First-principles data

According to HSE06, a Zn atom (bonded to 4 O at 1.94 to 2.05 Å; 2.9 Å from the defect's centre; 0.3 Å into the amorphous InGaZnO4 from the interface) at C on O's site with added H (charge +7; 2.8 Å into the amorphous InGaZnO4 from the interface) in a stack of non-crystalline Al$_{2}$O$_{3}$ layer over a non-crystalline InGaZnO$_{4}$ underlayer (remark: one small model of the interface; includes a wider rearrangement of the stack; an unsure alignment; atoms move off their sites) has an intrinsic-atomic-orbital (IAO) charge of Zn (ground state) of 1.58 e.